{"compound": "Ca4CuAg3Co2O4S4", "space_group": "C222", "method": "BEEF-vdW", "spin polarisation near the Fermi level [%]": -75.80}
{"compound": "Heusler MnPd2Sn (110) surface", "system": "6.7 Å film", "method": "HSE06", "remark": "doubtful", "spin polarisation near the Fermi level [%]": -10.03}
{"compound": "CrIr3 (0001) surface", "space_group": "P63/mmc, hexagonal", "system": "8.5 Å film", "method": "r²SCAN", "spin polarisation near the Fermi level [%]": 24.54, "largest spin moment on one atom [μB]": 3.005}
{"compound": "LaIrCoO6", "space_group": "P312, trigonal", "system": "neutral H interstitial defect (H_i), 27-atom cell", "method": "r2SCAN+rVV10", "spin polarisation near the Fermi level [%]": -35.40, "net spin moment of the cell [μB]": 7.986, "largest spin moment on one atom [μB]": 1.117}
{"compound": "FeNi7", "space_group": "I4/mmm, tetragonal", "system": "neutral H interstitial defect (H_i), 32-atom cell", "method": "PBEsol", "remark": "doubtful: the average over energy may be far from the value at the Fermi level itself, and can even change the other way", "spin polarisation near the Fermi level [%]": -56.77}
{"compound": "CrCo5", "space_group": "Cm", "system": "(010) surface, 6.2 Å film", "method": "vdW-DF2", "remark": "doubtful: the cells may be in different spin or electronic states, so their differences needn't come from the stated change", "spin polarisation near the Fermi level [%]": -31.10, "largest spin moment on one atom [μB]": 1.631}
{"compound": "half-Heusler DyPdBi", "system": "Ag at the Pd position (Ag_Pd), 1 in 8", "method": "PBEsol", "spin polarisation near the Fermi level [%]": -90.56}
{"compound": "Hf5Si3", "space_group": "P63/mcm, hexagonal", "system": "Fe at the Si position (Fe_Si), 16.7% Fe", "method": "r²SCAN", "spin polarisation near the Fermi level [%]": 2.71}
{"compound": "PdNi7", "space_group": "Fm-3m", "method": "PBEsol", "remark": "doubtful: the average over energy may be far from the value at the Fermi level itself, and can even change the other way", "spin polarisation near the Fermi level [%]": -63.56}
{"compound": "Fe4Al3Si", "space_group": "P4/mmm, tetragonal", "system": "In at the Al position (In_Al) (14-fold site), 1 in 12", "method": "PBEsol", "remark": "doubtful", "spin polarisation near the Fermi level [%]": -39.93, "net spin moment of the cell [μB]": 6.751}
{"compound": "Sr3Fe2SnO9", "space_group": "P-3, trigonal", "method": "r²SCAN", "remark": "doubtful", "spin polarisation near the Fermi level [%]": 81.08}
{"compound": "Sr2FeNiO6", "space_group": "Fm-3m, cubic", "system": "Mn at the Fe position (Mn_Fe), 1 in 4", "method": "r²SCAN", "remark": "doubtful", "spin polarisation near the Fermi level [%]": -3.37, "net spin moment of the cell [μB]": 16.14}
{"compound": "CrIr (110) surface", "space_group": "P4/mmm, tetragonal", "system": "9.3 Å film", "method": "PBEsol", "remark": "doubtful", "spin polarisation near the Fermi level [%]": 13.72, "largest spin moment on one atom [μB]": 2.071}
{"compound": "LiIrF6", "space_group": "R-3, rhombohedral", "system": "Ca at the Li position (Ca_Li), 1 in 4", "method": "MS0", "spin polarisation near the Fermi level [%]": -94.79, "net spin moment of the cell [μB]": 7, "largest spin moment on one atom [μB]": 1.243}
{"compound": "NdCoSb2 (100) surface", "space_group": "P4/nmm, tetragonal", "system": "4.3 Å film", "method": "vdW-DF2", "remark": "doubtful: the cells may be in different spin or electronic states, so their differences needn't come from the stated change", "spin polarisation near the Fermi level [%]": 70.87}
{"compound": "MnRhSb", "space_group": "F-43m", "system": "(110) surface, 6.4 Å film", "method": "r²SCAN", "remark": "doubtful", "spin polarisation near the Fermi level [%]": 10.72}
{"compound": "La2Mo2O7", "space_group": "I41/amd, tetragonal", "method": "HSE06", "spin polarisation near the Fermi level [%]": 100, "largest spin moment on one atom [μB]": 1.359}
{"compound": "TlFeS2", "space_group": "C2/m", "system": "neutral Fe vacancy, 32-atom cell", "method": "r2SCAN+rVV10", "spin polarisation near the Fermi level [%]": 87.27, "net spin moment of the cell [μB]": 20, "largest spin moment on one atom [μB]": 2.927}
{"compound": "Pt2Ni3Cu5", "space_group": "P-6m2, hexagonal", "system": "Au at the Ni position (Au_Ni) (site 2 of 2), 11.1% Au", "method": "r²SCAN", "remark": "doubtful: the cells may be in different spin or electronic states, so their differences needn't come from the stated change", "spin polarisation near the Fermi level [%]": -22.77, "net spin moment of the cell [μB]": 1.405}
{"compound": "Fe2Co", "space_group": "P-6m2", "system": "Ni substituting for Co, 12.5% Ni", "method": "r²SCAN", "spin polarisation near the Fermi level [%]": -71.56, "largest spin moment on one atom [μB]": 2.565}